First-principles data

Crystal & Space group & Case & Functional & mid-gap defect formation energy minimised over sites and allowed chemical potentials [eV] \\
\hline
orthorhombic ordered In$_{0.5}$Al$_{0.5}$N & Pna2$_1$, No. 33 & substitutional tin impurity at the nitrogen site & the study of a defect (r²SCAN, against HSE06's band edges) & 6.39 \\